Simulation summary

1. amorphous InGaZnO4 of low density (5.24 g/cm³), Ga atom (bonded to 4 O; 3.67 Å from the defect) at an O vacancy holding two H (charge 0; as two H on metals; the missing O was bonded to 2 Ga and 2 Zn; nearest metals Ga at 1.8 Å, Zn at 2.1 Å, Ga at 2.7 Å, Zn at 2.7 Å and Zn at 3.6 Å): HSE06 on r2SCAN geometries (remark: such values missed their lab check; a learned potential made the glass; includes a lasting rearrangement of the glass) quadrupole interaction constant C_Q of the ⁷¹Ga nucleus -9.6 MHz